- Zr2TiCN2 [No. 156], Mo_Zr (next to 3 C and 3 N), 25% Mo-doped: HSE density of states N(E) averaged over approximately E_F ± 0.4 eV 0.266 states/eV per atom